Simulation summary

Formula; Symmetry; Theory; Result
RbRhH4; P-1; r2SCAN; computed E_g 1.29 eV
TiTe3; Cmcm; r2SCAN+rVV10; (ρλ)_max (worst transport axis) 531 ×10⁻¹⁶ Ω m²